Calculated properties

Calculations on the (110) surface plane of AgHfZr [I4mm] (slab thickness = 9.0 Å) with PBEsol yield a density of states within about 0.2 eV of the Fermi energy of 1.199 states/eV per atom.
With PBEsol, we obtain for Co₂CuPt₂ [Imm2] a density of states within about 0.2 eV of the Fermi energy of 1.038 states/eV per atom, a spin polarization P close to the Fermi level of -60.24 % and a maximum spin magnetic moment on a single atom of 1.810 μ_B.
Calculations on the (101̄0) surface plane of AuScSn [P6₃mc] (slab thickness = 15.7 Å) with r²SCAN+D3(BJ)-ATM yield a density of states within about 0.2 eV of the Fermi energy of 0.352 states/eV per atom.
With TASK, we obtain for NbNi3 [P63/mmc] a density of states within about 0.2 eV of the Fermi energy of 0.508 states/eV per atom.
With PBEsol, we obtain for the (112̄0) surface plane of CeCu₂LiP₂ [P3̄m1] (slab thickness = 4.0 Å) (remark: doubtful) a density of states within about 0.2 eV of the Fermi energy of 1.456 states/eV per atom.
Calculations on a (100)-oriented film of GeYZr (roughly 8 angstroms thick, using the ordered phase's crystallographic axes, outermost yttrium atoms replaced by lanthanum) with WC yield a density of states within about 0.2 eV of the Fermi energy of 0.991 states/eV per atom.
Calculations on the (100) surface plane of CsGaP [Immm] (slab thickness = 5.8 Å) with PBEsol (remark: doubtful: the run may have ended in a false, metastable or unconverged electronic or spin state) yield a density of states within about 0.2 eV of the Fermi energy of 0.848 states/eV per atom.
With PBEsol, we obtain for the (112̄0) surface plane of C₃Si₅ [P3m1] (slab thickness = 7.9 Å) a density of states within about 0.2 eV of the Fermi energy of 0.223 states/eV per atom.
Calculations on the (112̄0) surface plane of B₄CaSc [P6/mmm] (slab thickness = 7.9 Å) with PBEsol yield a density of states within about 0.2 eV of the Fermi energy of 0.352 states/eV per atom.
Calculations on the (110) surface plane of Cu₇Rh₃ [C2/m] (slab thickness = 7.0 Å) with WC yield a density of states within about 0.2 eV of the Fermi energy of 1.070 states/eV per atom.
Calculations on the (101̄0) surface plane of MgRh₂ [P6₃/mmc] (slab thickness = 13.2 Å) with PBEsol yield a density of states within about 0.2 eV of the Fermi energy of 0.869 states/eV per atom.
With r²SCAN+rVV10, we obtain for the (100) surface of Sb4Se3Te3 [Immm] (8.5 Å film) (remark: doubtful) a density of states within about 0.2 eV of the Fermi energy of 0.349 states/eV per atom.
Calculations on the (100) surface plane of HfNiRhZn [I4̄m2] (slab thickness = 6.0 Å) with AM05 yield a density of states within about 0.2 eV of the Fermi energy of 0.719 states/eV per atom.
With rev-vdW-DF2, we obtain for the (110) surface plane of HfP₃Y₂ [I4/mmm] (slab thickness = 13.6 Å) a density of states within about 0.2 eV of the Fermi energy of 0.276 states/eV per atom.
With r2SCAN, we obtain for the (110) surface plane of AlHfNTi₂ [Cmcm] (slab thickness = 11.9 Å) a density of states within about 0.2 eV of the Fermi energy of 0.755 states/eV per atom.
With HSE06, we obtain for the (101) surface plane of HfNb₅Ta₄ [P4/mmm] (slab thickness = 12.9 Å) a density of states within about 0.2 eV of the Fermi energy of 0.915 states/eV per atom.
With r²SCAN+SOC, we obtain for the (10-10) surface of YTaN2 [R-3m] (4.6 Å film) a density of states within about 0.2 eV of the Fermi energy of 0.195 states/eV per atom.
Calculations on CuPt₄ [I4/m] with MS-B86bl yield a density of states within about 0.2 eV of the Fermi energy of 1.238 states/eV per atom.
With HSE06, we obtain for the (100) surface plane of As₂BaFeMn [I4̄m2] (slab thickness = 5.9 Å) a density of states within about 0.2 eV of the Fermi energy of 0.264 states/eV per atom, a spin polarization P close to the Fermi level of 44.59 % and a maximum spin magnetic moment on a single atom of 3.957 μ_B.
Calculations on the (112̄0) surface plane of HfTe [P6̄m2] (slab thickness = 9.2 Å) with LDA yield a density of states within about 0.2 eV of the Fermi energy of 0.629 states/eV per atom.
With PBEsol, we obtain for Ba₂O₆SrTa [C2/m] a density of states within about 0.2 eV of the Fermi energy of 1.061 states/eV per atom, an arithmetic mean of the Voigt and Reuss shear moduli of 35.45 GPa, a VRH Young's modulus of 95.26 GPa, a Poisson's ratio from the Hill-averaged bulk and shear moduli of 0.344, a polycrystalline longitudinal elastic wave velocity vl of 4.738 km s⁻¹ and a transverse elastic wave velocity in the polycrystal of 2.313 km s⁻¹.
With HSE06, we obtain for the (10-10) surface of In2GaAs2Sb [P-3m1] (3.4 Å film) a density of states within about 0.2 eV of the Fermi energy of 0.447 states/eV per atom.
Calculations on a free-standing 2D crystal of HfNbS₆Zr [P312] (1L) with r2SCAN yield a density of states within about 0.2 eV of the Fermi energy of 0.509 states/eV per atom.
With r2SCAN, we obtain for the (110) surface of Fe2Pd3Au [P4/mmm] (5.8 Å film) (remark: doubtful) a density of states within about 0.2 eV of the Fermi energy of 0.616 states/eV per atom and a spin polarization P close to the Fermi level of -48.42 %.